Computed values

Li2CrBr4 (C2/m); vdW-DF-C09; net moment: 0.00 μB/atom
MnFe$_3$ (Pmma), uniaxial [100] strain of +4.5%; HSE06 hybrid DFT; net moment: 2.94 μB/atom
Pt$_3$AlNi$_4$ (Pmm2); DFT (PBEsol); net moment: 0.33 μB/atom
RuCo$_3$ (P4/mmm), at the lattice parameters of FeCo$_3$; DFT (PBEsol); net moment: 1.21 μB/atom
BaLaFe$_4$O$_7$ (I$\bar{4}$); DFT (PBEsol); net moment: 1.31 μB/atom
Ca$_4$Co$_3$Ir$_3$Pb$_2$ (R$\bar{3}$m), biaxially strained by +3% in the (0001) plane; DFT-LDA; net moment: 0.31 μB/atom
Fe7Ni3 (C2/m), +2% uniaxial strain along [001], other dimensions held; HISS (remark: doubtful: the cells may be in different spin or electronic states, so their differences needn't come from the stated change); net moment: 2.30 μB/atom; vs expt.: unstrained Fe0.7Ni0.3 (alloy): saturation moment per atom 2.272 μB (2 K, mean moment, mainly bcc with minor fcc before annealing)
CoGaB$_2$O$_6$ (R$\bar{3}$), opposite spins on successive (10$\bar{1}$0) layers; DFT (PBEsol); net moment: 0.00 μB/atom